Relaxed structures from a DFT study of SiH2I2 adsorbed on Ni/Si-terminated NiSi(111) precovered with 5.2 I per nm²

They can include metastable forms and reference structures, such as a clean host or a free molecule. Learned potentials proposed many of the starting structures, and made any amorphous part.

A slab (H2I8Ni42Si49), relaxed in rev-vdW-DF2 with the first 51 atoms held:
101
Lattice="12.2077 0 0 -3.6401 9.4845 0 0 0 27.5" pbc="T T F"
Si 10.925 0.632 6
Si 5.643 3.794 6
Si 0.36 6.955 6
Ni 10.224 2.833 6.214
Ni 4.942 5.995 6.214
Ni -0.341 9.156 6.214
Si 5.426 0.475 6.349
Si 0.144 3.637 6.349
Si 7.069 6.798 6.349
Si 1.746 1.488 6.425
Si 8.671 4.65 6.425
Si 3.389 7.811 6.425
Ni 3.874 2.291 6.56
Ni -1.409 5.453 6.56
Ni 5.516 8.614 6.56
Si 8.455 1.331 6.774
Si 3.172 4.492 6.774
Si -2.11 7.654 6.774
Ni 6.365 2.25 7.511
Ni 1.083 5.412 7.511
Ni 8.008 8.573 7.511
Ni -0.119 1.743 7.78
Ni 6.806 4.905 7.78
Ni 1.523 8.066 7.78
Si 9.998 2.662 8.517
Si 4.716 5.824 8.517
Si -0.567 8.985 8.517
Ni 2.372 1.702 8.731
Ni 9.297 4.863 8.731
Ni 4.015 8.025 8.731
Si 6.102 0.357 8.942
Si 4.499 2.505 8.866
Si 0.82 3.518 8.942
Si -0.783 5.667 8.866
Si 7.745 6.68 8.942
Si 6.142 8.828 8.866
Ni 8.229 1.16 9.077
Ni 2.947 4.321 9.077
Ni -2.336 7.483 9.077
Si 0.603 0.2 9.291
Si 7.528 3.361 9.291
Si 2.246 6.522 9.291
Ni 10.721 1.119 10.028
Ni 5.438 4.28 10.028
Ni 0.156 7.441 10.028
Ni 4.236 0.612 10.296
Ni -1.046 3.773 10.296
Ni 5.879 6.934 10.296
Si 2.147 1.531 11.033
Si 9.072 4.692 11.033
Si 3.789 7.854 11.033
Ni 6.723 0.593 11.229
Ni 8.365 6.898 11.192
Ni 1.424 3.74 11.265
Si 8.861 1.378 11.408
Si 5.172 2.397 11.406
Si 3.576 4.556 11.413
Si -0.126 5.559 11.4
Si -1.706 7.701 11.412
Si 6.812 8.705 11.458
Ni -3.249 9.473 11.538
Ni 7.309 3.213 11.617
Ni 2.03 6.37 11.612
Si -0.354 2.207 11.832
Si 6.604 5.409 11.8
Si 1.329 8.568 11.794
Ni 9.73 3.162 12.626
Ni 4.473 6.332 12.669
Ni -0.852 9.432 12.733
Ni 3.291 2.604 12.774
Ni -2.02 5.832 12.827
Ni 4.92 8.939 12.818
Si 6.54 0.311 13.589
Ni 5.706 2.5 13.618
Si 1.277 3.419 13.616
Ni 0.475 5.648 13.579
Si 8.194 6.726 13.55
Ni 7.393 8.921 13.661
Si 0.887 0.327 13.863
Si 9.467 1.19 14.007
Si 7.831 3.007 14.027
Si 4.216 4.337 13.984
Ni 6.417 5.063 14.002
Si 2.584 6.189 14.046
Ni 1.163 8.184 13.987
Ni -0.586 1.989 14.084
Si -1.018 7.449 14.102
Si -1.126 4.224 14.168
Si 4.144 0.988 14.286
Si 5.839 7.346 14.292
I 7.439 4.336 16.286
I 2.077 7.453 16.326
I -1.012 3.309 16.541
I -1.922 7.469 16.501
I 3.615 1.552 16.668
I 5.831 7.958 16.747
H 0.002 0.587 17.67
Si 12.072 0.253 19.11
H 8.474 8.275 19.367
I 9.899 1.107 19.892
I 1.713 1.317 20.326

A slab (H2I8Ni42Si49), relaxed in rev-vdW-DF2 with the first 51 atoms held:
101
Lattice="12.2077 0 0 -3.6401 9.4845 0 0 0 27.5" pbc="T T F"
Si 10.925 0.632 6
Si 5.643 3.794 6
Si 0.36 6.955 6
Ni 10.224 2.833 6.214
Ni 4.942 5.995 6.214
Ni -0.341 9.156 6.214
Si 5.426 0.475 6.349
Si 0.144 3.637 6.349
Si 7.069 6.798 6.349
Si 1.746 1.488 6.425
Si 8.671 4.65 6.425
Si 3.389 7.811 6.425
Ni 3.874 2.291 6.56
Ni -1.409 5.453 6.56
Ni 5.516 8.614 6.56
Si 8.455 1.331 6.774
Si 3.172 4.492 6.774
Si -2.11 7.654 6.774
Ni 6.365 2.25 7.511
Ni 1.083 5.412 7.511
Ni 8.008 8.573 7.511
Ni -0.119 1.743 7.78
Ni 6.806 4.905 7.78
Ni 1.523 8.066 7.78
Si 9.998 2.662 8.517
Si 4.716 5.824 8.517
Si -0.567 8.985 8.517
Ni 2.372 1.702 8.731
Ni 9.297 4.863 8.731
Ni 4.015 8.025 8.731
Si 6.102 0.357 8.942
Si 4.499 2.505 8.866
Si 0.82 3.518 8.942
Si -0.783 5.667 8.866
Si 7.745 6.68 8.942
Si 6.142 8.828 8.866
Ni 8.229 1.16 9.077
Ni 2.947 4.321 9.077
Ni -2.336 7.483 9.077
Si 0.603 0.2 9.291
Si 7.528 3.361 9.291
Si 2.246 6.522 9.291
Ni 10.721 1.119 10.028
Ni 5.438 4.28 10.028
Ni 0.156 7.441 10.028
Ni 4.236 0.612 10.296
Ni -1.046 3.773 10.296
Ni 5.879 6.934 10.296
Si 2.147 1.531 11.033
Si 9.072 4.692 11.033
Si 3.789 7.854 11.033
Ni 6.723 0.594 11.226
Ni 8.366 6.897 11.188
Ni 1.424 3.741 11.265
Si 8.861 1.381 11.404
Si 5.173 2.398 11.407
Si 3.577 4.556 11.414
Si -0.127 5.558 11.405
Si -1.704 7.697 11.415
Si 6.813 8.703 11.456
Ni -3.247 9.47 11.536
Ni 7.309 3.214 11.617
Ni 2.029 6.37 11.615
Si -0.352 2.206 11.83
Si 6.603 5.409 11.801
Si 1.33 8.567 11.794
Ni 9.732 3.164 12.623
Ni 4.47 6.332 12.668
Ni -0.85 9.43 12.732
Ni 3.292 2.605 12.777
Ni -2.02 5.832 12.834
Ni 4.919 8.942 12.811
Si 8.191 6.732 13.543
Si 6.542 0.312 13.586
Ni 5.707 2.504 13.62
Si 1.276 3.419 13.614
Ni 0.47 5.645 13.589
Ni 7.392 8.927 13.656
Si 0.889 0.329 13.858
Si 9.463 1.195 13.999
Si 7.833 3.016 14.023
Si 4.214 4.338 13.993
Ni 6.407 5.077 14.007
Si 2.58 6.181 14.049
Ni 1.165 8.182 13.987
Ni -0.586 1.988 14.082
Si -1.015 7.449 14.111
Si -1.13 4.22 14.18
Si 4.148 0.985 14.279
Si 5.833 7.356 14.287
I 7.489 4.369 16.261
I 2.116 7.468 16.323
I -0.977 3.221 16.548
I -1.95 7.535 16.494
I 3.649 1.548 16.675
I 5.92 8.074 16.716
I 4.176 4.773 18.973
I 7.933 5.97 19.995
H 5.18 7.685 20.006
Si 5.521 6.282 20.36
H 5.238 5.987 21.787

A slab (H2I8Ni42Si49), relaxed in rev-vdW-DF2 with the first 51 atoms held:
101
Lattice="12.2077 0 0 -3.6401 9.4845 0 0 0 27.5" pbc="T T F"
Si 10.925 0.632 6
Si 5.643 3.794 6
Si 0.36 6.955 6
Ni 10.224 2.833 6.214
Ni 4.942 5.995 6.214
Ni -0.341 9.156 6.214
Si 5.426 0.475 6.349
Si 0.144 3.637 6.349
Si 7.069 6.798 6.349
Si 1.746 1.488 6.425
Si 8.671 4.65 6.425
Si 3.389 7.811 6.425
Ni 3.874 2.291 6.56
Ni -1.409 5.453 6.56
Ni 5.516 8.614 6.56
Si 8.455 1.331 6.774
Si 3.172 4.492 6.774
Si -2.11 7.654 6.774
Ni 6.365 2.25 7.511
Ni 1.083 5.412 7.511
Ni 8.008 8.573 7.511
Ni -0.119 1.743 7.78
Ni 6.806 4.905 7.78
Ni 1.523 8.066 7.78
Si 9.998 2.662 8.517
Si 4.716 5.824 8.517
Si -0.567 8.985 8.517
Ni 2.372 1.702 8.731
Ni 9.297 4.863 8.731
Ni 4.015 8.025 8.731
Si 6.102 0.357 8.942
Si 4.499 2.505 8.866
Si 0.82 3.518 8.942
Si -0.783 5.667 8.866
Si 7.745 6.68 8.942
Si 6.142 8.828 8.866
Ni 8.229 1.16 9.077
Ni 2.947 4.321 9.077
Ni -2.336 7.483 9.077
Si 0.603 0.2 9.291
Si 7.528 3.361 9.291
Si 2.246 6.522 9.291
Ni 10.721 1.119 10.028
Ni 5.438 4.28 10.028
Ni 0.156 7.441 10.028
Ni 4.236 0.612 10.296
Ni -1.046 3.773 10.296
Ni 5.879 6.934 10.296
Si 2.147 1.531 11.033
Si 9.072 4.692 11.033
Si 3.789 7.854 11.033
Ni 6.729 0.581 11.187
Ni 8.352 6.884 11.229
Ni 1.422 3.75 11.269
Si 8.871 1.37 11.417
Si 5.175 2.389 11.448
Si 3.574 4.545 11.406
Si -0.121 5.561 11.402
Si -1.712 7.707 11.413
Si 6.807 8.711 11.442
Ni 7.324 3.148 11.536
Ni 0.392 0.003 11.556
Ni 2.03 6.369 11.614
Si -0.324 2.22 11.78
Si 6.579 5.371 11.832
Si 1.349 8.573 11.786
Ni 4.465 6.334 12.627
Ni 9.7 3.121 12.713
Ni -0.84 9.448 12.735
Ni 3.281 2.613 12.796
Ni -1.99 5.802 12.813
Ni 4.913 8.999 12.834
Si 6.557 0.398 13.552
Si 1.236 3.394 13.648
Ni 0.463 5.63 13.594
Si 8.196 6.618 13.589
Ni 7.433 8.889 13.636
Ni 5.746 2.589 13.655
Si 0.916 0.326 13.931
Si 7.805 3.49 13.864
Ni -0.592 1.944 13.972
Si 4.191 4.355 13.986
Si 2.571 6.189 14.036
Si -0.964 7.454 14.016
Ni 1.201 8.217 13.981
Ni 6.343 5.156 14.076
Si 9.506 1.117 14.162
Si 5.842 7.406 14.182
Si 4.195 1.016 14.275
Si -1.143 4.186 14.271
I 2.121 7.494 16.315
I -2.07 8.06 16.334
I 8.563 1.127 16.534
I 5.927 6.361 16.532
I 3.986 1.709 16.685
I -1.508 4.346 16.72
H 0.519 1.755 17.363
Si 0.851 1.824 18.81
H 1.796 0.758 19.232
I 1.892 4.004 19.29
I 10.988 1.541 20.099

A slab (H2I8Ni42Si49), relaxed in rev-vdW-DF2 with the first 51 atoms held:
101
Lattice="12.2077 0 0 -3.6401 9.4845 0 0 0 27.5" pbc="T T F"
Si 10.925 0.632 6
Si 5.643 3.794 6
Si 0.36 6.955 6
Ni 10.224 2.833 6.214
Ni 4.942 5.995 6.214
Ni -0.341 9.156 6.214
Si 5.426 0.475 6.349
Si 0.144 3.637 6.349
Si 7.069 6.798 6.349
Si 1.746 1.488 6.425
Si 8.671 4.65 6.425
Si 3.389 7.811 6.425
Ni 3.874 2.291 6.56
Ni -1.409 5.453 6.56
Ni 5.516 8.614 6.56
Si 8.455 1.331 6.774
Si 3.172 4.492 6.774
Si -2.11 7.654 6.774
Ni 6.365 2.25 7.511
Ni 1.083 5.412 7.511
Ni 8.008 8.573 7.511
Ni -0.119 1.743 7.78
Ni 6.806 4.905 7.78
Ni 1.523 8.066 7.78
Si 9.998 2.662 8.517
Si 4.716 5.824 8.517
Si -0.567 8.985 8.517
Ni 2.372 1.702 8.731
Ni 9.297 4.863 8.731
Ni 4.015 8.025 8.731
Si 6.102 0.357 8.942
Si 4.499 2.505 8.866
Si 0.82 3.518 8.942
Si -0.783 5.667 8.866
Si 7.745 6.68 8.942
Si 6.142 8.828 8.866
Ni 8.229 1.16 9.077
Ni 2.947 4.321 9.077
Ni -2.336 7.483 9.077
Si 0.603 0.2 9.291
Si 7.528 3.361 9.291
Si 2.246 6.522 9.291
Ni 10.721 1.119 10.028
Ni 5.438 4.28 10.028
Ni 0.156 7.441 10.028
Ni 4.236 0.612 10.296
Ni -1.046 3.773 10.296
Ni 5.879 6.934 10.296
Si 2.147 1.531 11.033
Si 9.072 4.692 11.033
Si 3.789 7.854 11.033
Ni 1.428 3.749 11.208
Ni 6.696 0.555 11.253
Ni 8.38 6.913 11.256
Si 8.845 1.363 11.409
Si 3.561 4.513 11.39
Si -0.122 5.549 11.443
Si -1.694 7.741 11.385
Si 6.803 8.715 11.402
Si 5.171 2.383 11.466
Ni 7.327 3.169 11.547
Ni 2.018 6.316 11.55
Ni 0.386 0.05 11.604
Si -0.296 2.252 11.797
Si 6.626 5.388 11.776
Si 1.278 8.546 11.823
Ni 4.45 6.286 12.595
Ni 2.826 0.023 12.685
Ni 9.734 3.097 12.702
Ni -1.979 5.787 12.818
Ni 4.922 8.944 12.807
Ni 3.282 2.654 12.866
Ni 5.82 2.576 13.645
Si 1.251 3.495 13.577
Ni 0.484 5.723 13.65
Si 8.202 6.572 13.625
Ni 7.375 8.784 13.579
Si 6.56 0.318 13.653
Si 2.601 6.719 13.848
Si 7.871 3.442 13.914
Ni -0.501 1.861 13.975
Si 4.301 4.329 13.983
Ni 6.404 5.114 13.974
Si -1.134 7.543 13.994
Si -2.743 9.392 14.016
Si 9.534 1.081 14.115
Ni 1.073 8.328 14.076
Si 5.822 7.299 14.243
Si 4.216 1.11 14.33
Si -1.129 4.157 14.278
I 3.272 5.394 16.219
I 0.534 1.188 16.302
I 0.025 7.569 16.376
I 8.611 0.723 16.498
I 10.209 4.343 16.64
I 4.401 1.777 16.774
H 7.095 7.637 16.886
H 7.155 5.359 17.845
Si 7.136 6.819 18.129
I 9.167 7.425 19.375
I 5.132 7.316 19.466
